## IrPTe [P213, No. 198]
LDA results
mean electron mass: 0.54 m_e

## PdRb2F2I2 [Pmm2, No. 25]
optB88-vdW results
mean electron mass: 0.79 m_e

## AlGa3P3N [Pmm2, No. 25]
HSEsol results
lowest optical phonon at the zone centre (negative if imaginary): 98.43 cm⁻¹

## ZnTlAlSe2STe [P1]
PET-OMat-S (machine-learned potential) results
bulk modulus: 30 GPa